B4PAsSb2 [R3m], (11-20) surface, 8.7 Å film by GGA-PBEsol → specific surface energy 1.3 J/m^2
CaPd4In2 [I4/mcm], (101) facet, 11.6 Å film by GAM → DOS near EF (about ±0.2 eV) 0.455 states/eV per atom